Compound  Space group  Method  Band gap shift due to zero-point motion in a fixed cell, with phonons from r2SCAN [meV]  Vibrational correction to Eg at 300 K and fixed lattice constants from r2SCAN lattice dynamics [meV]
SrSi₇P₁₀  No. 1  r2SCAN's harmonic phonons  -95  -179
ordered Mg₀.₇₅Hg₀.₂₅Te  No. 215  r2SCAN's harmonic phonons  -71  -192